DFT results

DFT (r2SCAN) gives interstitial Ar in quartz-type GeO2 (remark: the guest may have taken a host atom's site) a d_min(Ar–Ge), q = +2 of 2.83 Å.